Relaxed structures from a DFT study of the aqueous cleavage of the Si-O bond of Si(OH)2-O in the ring Si(OH)2O(SiH2O)4 (a cluster model of SiO2) by water (helped by NH3); 3 further explicit waters

They can include metastable forms and fragments. Learned potentials proposed many of the starting structures.

The reactants' complex (21 H, 1 N, 11 O and 5 Si atoms, singlet), relaxed in B3LYP-D4 in a continuum of water:
38
pbc="F F F"
O 0.125 0.367 -0.99
Si -0.709 1.276 0.015
O -1.417 2.574 -0.701
O 0.215 1.921 1.211
Si 1.022 1.577 2.585
O 1.1 -0.049 2.805
Si 0.325 -1.468 3.04
O 0.249 -2.264 1.607
Si -0.699 -2.998 0.484
O -2.143 -2.238 0.378
Si -2.946 -0.826 0.631
O -1.884 0.401 0.787
O -2.854 1.614 -2.831
N 2.327 -0.989 -0.34
O 1.951 1.845 -2.299
O -1.288 -0.637 -2.981
O 3.862 1.434 -0.371
H 2.227 -1.546 0.512
H -1.969 2.34 -1.489
H 0.316 2.187 3.732
H 2.406 2.077 2.469
H -1.045 -1.223 3.538
H 1.126 -2.276 3.978
H 0.011 -2.927 -0.806
H -0.951 -4.394 0.892
H -3.707 -0.933 1.891
H -3.839 -0.608 -0.526
H -2.388 0.748 -2.947
H -3.749 1.38 -2.539
H 2.624 -1.602 -1.106
H 1.396 -0.515 -0.584
H 3.033 -0.237 -0.206
H 1.217 1.324 -1.865
H 1.587 2.731 -2.44
H -0.716 -0.324 -2.216
H -1.703 -1.456 -2.671
H 3.205 1.725 -1.051
H 3.686 1.986 0.405

The products' complex (21 H, 1 N, 11 O and 5 Si atoms, singlet), relaxed in B3LYP-D4 in a continuum of water:
38
pbc="F F F"
O -1.845 -0.725 -0.154
Si -1.785 0.869 -0.131
O -3.215 1.612 -0.497
O -0.767 1.4 -1.31
Si 0.011 2.65 -2.002
O 1.101 3.303 -0.961
Si 2.041 3.098 0.358
O 2.478 1.512 0.502
Si 3.231 0.336 -0.379
O 2.233 -0.196 -1.553
Si 1.202 -1.362 -2.096
O 0.252 -1.945 -0.902
O 0.797 0.253 2.514
N -1.906 -2.097 2.135
O -3.698 -2.033 -1.573
O -1.312 1.466 1.324
O 0.909 -2.387 1.71
H -0.603 -1.435 -0.625
H -3.974 1.43 0.077
H 0.728 2.15 -3.19
H -0.944 3.721 -2.359
H 1.298 3.446 1.582
H 3.252 3.924 0.184
H 3.559 -0.753 0.56
H 4.429 0.917 -1.017
H 0.403 -0.762 -3.183
H 2.022 -2.492 -2.585
H 0.872 -0.7 2.269
H 1.486 0.691 1.983
H -0.922 -2.403 2.24
H -2.172 -1.517 2.937
H -2.522 -2.914 2.093
H -3.599 -1.743 -2.491
H -3.007 -1.52 -1.07
H -0.571 0.991 1.786
H -1.965 -1.528 1.226
H 0.809 -2.323 0.728
H 1.693 -2.932 1.872

An intermediate (21 H, 1 N, 11 O and 5 Si atoms, singlet), relaxed in B3LYP-D4 in a continuum of water:
38
pbc="F F F"
O -2.507 -1.612 -1.463
Si -1.331 -0.701 -0.672
O -2.562 -0.041 0.412
O -0.952 0.807 -1.323
Si -1.148 2.396 -1.092
O -0.286 2.905 0.218
Si 1.234 3.067 0.8
O 1.997 1.61 0.794
Si 2.89 0.591 -0.147
O 2.101 0.236 -1.521
Si 1.153 -0.674 -2.516
O -0.059 -1.424 -1.742
O 1.517 -3.171 0.514
N -1.997 1.483 2.581
O 0.162 -4.122 -1.704
O -0.516 -1.254 0.691
O 0.46 0.097 2.824
H -2.15 -2.1 -2.218
H -3.353 0.266 -0.053
H -0.634 3.092 -2.292
H -2.557 2.758 -0.829
H 1.134 3.514 2.2
H 1.994 4.013 -0.046
H 3.129 -0.618 0.661
H 4.149 1.276 -0.506
H 0.693 0.225 -3.596
H 2.017 -1.732 -3.094
H 1.463 -3.726 1.306
H 1.092 -3.699 -0.202
H -2.298 0.92 1.73
H -2.661 1.355 3.35
H -1.939 2.478 2.346
H 0.001 -3.147 -1.788
H -0.703 -4.503 -1.488
H 0.24 -1.86 0.526
H -1.055 1.128 2.857
H 0.096 -0.431 2.067
H 1.185 0.598 2.415
